First-principles data

We ran optPBE-vdW on TaAu3Al2 [P4/mmm, no. 123] (remark: without LO-TO splitting) and found that its maximum zone-center phonon frequency (no LO-TO splitting) is 242 cm-1.